Computed values

Li3YSb2 (space group P-3m1), without spin polarization / PBE / enthalpy of formation: -0.8 eV atom⁻¹
NiMn2O6 (space group Pnnm) / r2SCAN+U / average volume per atom: 10 A^3/atom